low-density amorphous InGaZnO4 (5.24 g/cm³), In atom (bonded to 6 O at 2.04 to 2.43 Å), defect-free, quenched sample 7 by HSE06 on r2SCAN geometries (remark: such values missed their lab check, which had only other elements; a learned potential made the glass; the sign means little, as η is near 1) -> quadrupole coupling C_Q of ¹¹⁵In 204 MHz